H2O2* dissociation to OOH* + H* on O/Rh(111) with 11.9 O atoms/nm², supercell area of 1.01 nm² | harmonic transition-state theory on RPBE//rev-vdW-DF2 (remark: the layer rearranges into a higher form than its reference, and a lower one may exist; an adsorbed state may be short-lived) | log10(k_rev/s⁻¹) at 300 °C, per site at unit coverages: 12.6
HCOOH* → CHOH* + O* on Ir(111) already carrying 7.8 × 10¹⁴ CO/cm², supercell area of 1.03 nm² | harmonic transition-state theory on optB88-vdW//rev-vdW-DF2 (remark: the same calculation in rev-vdW-DF2 missed its lab check on clean surfaces' barriers; the layer rearranges into a higher form than its reference, and a lower one may exist; the barrier may be too high, as the path starts above the reactants' lowest state) | log10(k_rev/s⁻¹) at 300 °C, per site at unit coverages: 5.6
the reaction MoHCp(CO)3* → MoH(cyclo[CCHCHCHCH])(CO)3* + H* on Mo(110) | harmonic transition-state theory on rev-vdW-DF2 (remark: this method missed its lab check on barriers; an adsorbate's ring lies on the surface, and has nearly left its metal; a much lower path may exist; it probably has a faster way to split) | log10(k_rev/s⁻¹) at 300 °C, per site at unit coverages: -2.8
surface reaction SiH2Cl2(ads) → SiHCl2(ads) + H(ads) on Ni/Si-terminated NiSi(111) initially covered with CO at 8.6 per nm², supercell area of 1.16 nm² | harmonic transition-state theory on RPBE//rev-vdW-DF2 (remark: the layer rearranges into a higher form than its reference, and a lower one may exist; the surface itself rearranges; the barrier may be too high, as the path starts above the reactants' lowest state) | log10(k_rev/s⁻¹) at 300 °C, per site at unit coverages: -1.2
the reaction SiH3Cl* → SiH3* + Cl* on Si-terminated TaSi2(10-12) precovered with 9.2 Cl per nm², 1.53 nm² cell | harmonic transition-state theory on RPBE//rev-vdW-DF2 (remark: the surface itself rearranges; the layer rearranges into a higher form than its reference, and a lower one may exist; an adsorbed state may be short-lived; the layer has a lower arrangement that the search missed; the barrier may be too high, as the path starts above the reactants' lowest state; counts from the reactant's rearranged layer; the top may be too high, as its layer is in a higher form than the reactant's; may include a further rebuilding of the surface; the layer is metastable) | log10(k_rev/s⁻¹) at 300 °C, per site at unit coverages: 2.4